compound & space group & theory & remark & result \\
\hline
CrO$_{5}$V & Cm, #8 & r2SCAN+U & the magnetic order is undecided & largest atomic magnetic moment 0.80 μ_B; magnetization 0.13 T; energy of the lowest non-ferromagnetic order relative to the ferromagnetic state 0.0 meV per magnetic atom \\
CaCu$_{2}$(011) surface & Imma, #74 & GGA-PBE & - & E$_{surf}$ 0.7 J/m2 \\
ScW$_{2}$ & Fd$\bar{3}$m, #227 & GGA-PBEsol & - & magnetic moment per atom 0.0 μB/atom \\
F$_{5}$SbSr & Pbcm, #57 & r2SCAN+rVV10 & - & formation enthalpy -3.3 eV atom⁻¹ \\